DFT results

Q: What does r²SCAN+rVV10 give for Cr3Si-type SiTa3?
A: The volume is 16.4 Å³/atom.

Q: What does r²SCAN give for orthorhombic O7PbW2 in Fmm2, orthorhombic?
A: The volume is 13.0 Å³/atom.

Q: What does r²SCAN+D4 give for WO2Cl2 in Pmc21?
A: The density is 4.01 g/cm³ and the energy above competing phases is -9 meV/atom.
In experiments on WO2Cl2 (Immm), the density is 4.586 g/cm³.

Q: What does an independent-particle absorption spectrum (r²SCAN+rVV10, shifted to HSE06's gap) give for orthorhombic CaN2Ti in Pmmn, orthorhombic?
A: The birefringence at 589 nm is 0.090, the refractive index at 589 nm is 2.89 and the theoretical height of the onset of absorption above the band gap is 0.05 eV.

Q: What does HSE give for hexagonal O25Ra10V6 in P-6, hexagonal?
A: The theoretical least direct gap is 3.26 eV.

Task: estimate the r²SCAN result for hexagonal B2SZr2 in P6_3/mmc, hexagonal.
Answer: resistivity at 300 K of a square wire 8 nm wide in r2SCAN 31.8 μΩ cm

Task: estimate the r²SCAN+rVV10 result for tetragonal FeO2Tl in I-42d, tetragonal.
Answer: theoretical least direct gap 2.27 eV

Task: estimate the r²SCAN result for B2 thorium monotelluride.
Answer: density 10.36 g/cm³, energy above competing phases -58 meV/atom, cohesive energy 5.35 eV/atom and states at Fermi level 0.43 per eV per atom
Experimentally, ThTe (Pm-3m) has a density of 10.63 g/cm³ (CsCl type, X-ray density).

Task: estimate the r²SCAN result for tetragonal PtV7 in I4/mmm, tetragonal.
Answer: formation energy -0.27 eV/atom

Q: What does r²SCAN give for hexagonal CuGaSr in P6_3/mmc, hexagonal?
A: The formation energy is -0.27 eV/atom.

Q: What does r²SCAN give for orthorhombic AuCdPd2Tl2 in Cmmm, orthorhombic (treated as non-magnetic)?
A: The volume is 22.0 Å³/atom.

Q: What does r²SCAN+rVV10 give for monoclinic AsBa2Cl in C2/c, monoclinic?
A: The magnetic moment is 0.00 μB/atom.